Simulation summary

With PET-OMAD-S (machine-learned potential), we obtain for Nb3VMo2Al2 [C2, monoclinic] a polycrystalline transverse sound velocity of 3.093 km s⁻¹ and a Θ_D (elastic) of 411.4 K.
With HSE06 hybrid DFT, we obtain for Ru2Pd2SbAs [P-4m2, tetragonal] a polycrystalline transverse sound velocity of 2.458 km s⁻¹ and a Θ_D (elastic) of 320.9 K.
Calculations on Li4SnSiS6 [P1, triclinic] with SevenNet-0 (machine-learned potential) yield a polycrystalline transverse sound velocity of 2.275 km s⁻¹ and a Θ_D (elastic) of 272.5 K.
With MACE-MPA-0 (machine-learned potential), we obtain for Sc2Ti2Ni7Pd5 [I-42m] a polycrystalline transverse sound velocity of 2.922 km s⁻¹ and a Θ_D (elastic) of 405.6 K.
With PET-OMAD-S (machine-learned potential), we obtain for CaLaPtSi [Pm, monoclinic] a polycrystalline transverse sound velocity of 1.809 km s⁻¹ and a Θ_D (elastic) of 209.1 K.
With PET-MAD-S 1.6 (machine-learned potential), we obtain for SrLa3MgIn3 [R3m, rhombohedral] a polycrystalline transverse sound velocity of 1.652 km s⁻¹ and a Θ_D (elastic) of 174.6 K.
Calculations on Cu2Ga4P2SeS3 [C2, monoclinic] with r2SCAN meta-GGA yield a polycrystalline transverse sound velocity of 3.058 km s⁻¹ and a Θ_D (elastic) of 375.9 K.
Calculations on Fe4CoNiSn6 [Immm] with PET-OMat-S (machine-learned potential) yield a polycrystalline transverse sound velocity of 2.178 km s⁻¹ and a Θ_D (elastic) of 278.2 K.
Calculations on NbV5C4 [P4/m, tetragonal] with PET-MAD-S 1.6 (machine-learned potential) yield a polycrystalline transverse sound velocity of 3.836 km s⁻¹ and a Θ_D (elastic) of 599.8 K.
Calculations on Sr4Po3S [Pm-3m] with r2SCAN meta-GGA yield a polycrystalline transverse sound velocity of 1.986 km s⁻¹ and a Θ_D (elastic) of 195.9 K.
With r2SCAN meta-GGA, we obtain for Cu4SiGeTe6 [Cm, monoclinic] a polycrystalline transverse sound velocity of 2.102 km s⁻¹ and a Θ_D (elastic) of 234.7 K.
Calculations on Cd6Zn3HgSe2Te8 [Pm] with Stillinger-Weber (force field) yield a polycrystalline transverse sound velocity of 1.874 km s⁻¹ and a Θ_D (elastic) of 198.8 K.
Calculations on Ni4Cu2Ag2In3Sn [Imm2] with MACE-MPA-0 (machine-learned potential) yield a polycrystalline transverse sound velocity of 1.955 km s⁻¹ and a Θ_D (elastic) of 249.6 K.
Calculations on Hg4Se3S [Cm, monoclinic] with Stillinger-Weber (force field) yield a polycrystalline transverse sound velocity of 1.568 km s⁻¹ and a Θ_D (elastic) of 174.0 K.
Calculations on K4Ag2Au2SeS3 [Imm2, orthorhombic] with DFT (PBEsol) yield a polycrystalline transverse sound velocity of 1.843 km s⁻¹ and a Θ_D (elastic) of 209.8 K.
With MACE-MPA-0 (machine-learned potential), we obtain for La4Cd2Zn2SbP3O4 [Fmm2, orthorhombic] a polycrystalline transverse sound velocity of 2.265 km s⁻¹ and a Θ_D (elastic) of 278.1 K.
With DFT (PBEsol), we obtain for Rb5ClI4 [Immm] a polycrystalline transverse sound velocity of 1.280 km s⁻¹ and a Θ_D (elastic) of 118.9 K.
Calculations on U4Ir4TlIn [P4/m, tetragonal] with PET-OMat-S (machine-learned potential) yield a polycrystalline transverse sound velocity of 1.619 km s⁻¹ and a Θ_D (elastic) of 196.7 K.
Calculations on PtCoNi2Ge4 [Pm] with PET-OMat-S (machine-learned potential) yield a polycrystalline transverse sound velocity of 2.311 km s⁻¹ and a Θ_D (elastic) of 317.5 K.
With PET-MAD-S 1.6 (machine-learned potential), we obtain for Cs6Sn2Bi3Sb3 [P1, triclinic] a polycrystalline transverse sound velocity of 1.295 km s⁻¹ and a Θ_D (elastic) of 118.9 K.
With r2SCAN meta-GGA, we obtain for Cs2KInF4 [Cm, monoclinic] a polycrystalline transverse sound velocity of 1.219 km s⁻¹ and a Θ_D (elastic) of 139.9 K.
With PET-OMat-S (machine-learned potential), we obtain for Mg8Ru4AlIn3 [Imm2, orthorhombic] a polycrystalline transverse sound velocity of 2.324 km s⁻¹ and a Θ_D (elastic) of 289.9 K.
With DFT (PBEsol), we obtain for Li4Sc3InTe8 [C2/m, monoclinic] a polycrystalline transverse sound velocity of 2.143 km s⁻¹ and a Θ_D (elastic) of 242.8 K.
With r2SCAN meta-GGA, we obtain for Mg2CdHgTe2Se2 [P1, triclinic] a polycrystalline transverse sound velocity of 1.690 km s⁻¹ and a Θ_D (elastic) of 180.2 K.
With DFT (PBEsol), we obtain for BiGaO3 [Pmc21, orthorhombic] a polycrystalline transverse sound velocity of 2.489 km s⁻¹ and a Θ_D (elastic) of 352.9 K.
With PET-OMat-S (machine-learned potential), we obtain for Co3IrAl2Ga2 [Pmmm] a polycrystalline transverse sound velocity of 2.872 km s⁻¹ and a Θ_D (elastic) of 413.1 K.
With MACE-MPA-0 (machine-learned potential), we obtain for Ba2Mn2CoNiP4 [C222, orthorhombic] a polycrystalline transverse sound velocity of 2.769 km s⁻¹ and a Θ_D (elastic) of 346.6 K.
With rigid-ion Morse (force field), we obtain for Ca3MgGe8O20 [Pm, monoclinic] a polycrystalline transverse sound velocity of 4.136 km s⁻¹ and a Θ_D (elastic) of 619.5 K.
Calculations on BaSr3Pt4Te4 [C2/m, monoclinic] with PET-MAD-S 1.6+D3(BJ) (machine-learned potential) yield a polycrystalline transverse sound velocity of 1.832 km s⁻¹ and a Θ_D (elastic) of 203.8 K.
With r2SCAN meta-GGA, we obtain for Lu4SeS3 [Pm-3m] a polycrystalline transverse sound velocity of 2.213 km s⁻¹ and a Θ_D (elastic) of 271.8 K.
Calculations on RbAgAu2Se2 [C2/m] with r2SCAN meta-GGA yield a polycrystalline transverse sound velocity of 1.008 km s⁻¹ and a Θ_D (elastic) of 107.7 K.
Calculations on Ta3Mn3Co3Al2Ga [Imm2, orthorhombic] with DFT (PBEsol) yield a polycrystalline transverse sound velocity of 3.370 km s⁻¹ and a Θ_D (elastic) of 478.9 K.